Computed values

BaSb2Se4 (space group P21/c) was studied in diffusion Monte Carlo on cohesion (with LDA's fixed nodes), where its cohesive energy by diffusion Monte Carlo equals 3.39 eV per atom.

Experiment gives K2S (Fm-3m) a cohesive energy of 199.9 kcal/mol, or 2.89 eV per atom (experimental atomization energy per formula unit). K2S (space group Fm-3m) was studied in diffusion Monte Carlo on cohesion (with LDA's fixed nodes), where its cohesive energy by diffusion Monte Carlo equals 2.83 eV per atom.

Mg3NF3 (space group Pm-3m) was studied in diffusion Monte Carlo on cohesion (with LDA's fixed nodes), where its cohesive energy by diffusion Monte Carlo equals 4.55 eV per atom.

akimotoite (MgSiO3) was studied in diffusion Monte Carlo on cohesion (with LDA's fixed nodes), where its cohesive energy by diffusion Monte Carlo equals 5.939 eV per atom.

Measurements on CaSe (Fm-3m) find a cohesive energy of 776 kJ/mol (heats of formation). rock-salt CaSe (space group Fm-3m) was studied in diffusion Monte Carlo on cohesion (with LDA's fixed nodes), where its cohesive energy by diffusion Monte Carlo equals 4.57 eV per atom.

Be2SeS (space group P-4m2) was studied in diffusion Monte Carlo on cohesion (with LDA's fixed nodes), where its cohesive energy by diffusion Monte Carlo equals 4.17 eV per atom.

Experiment gives B4C (R-3m) a cohesive energy of 3020 kJ/mol. B4C (space group Cm) was studied in diffusion Monte Carlo on cohesion (with LDA's fixed nodes), where its cohesive energy by diffusion Monte Carlo equals 6.49 eV per atom.